## monoclinic RuPd<sub>3</sub>SiGe<sub>3</sub> (Pm)
DFT (LDA) results
remark: doubtful: it includes the strain energy of another functional's geometry
E<sub>mix</sub> (ref. RuPd<sub>3</sub>Ge<sub>4</sub> and RuPd<sub>3</sub>Si<sub>4</sub>, both Pm): 8.308 meV/atom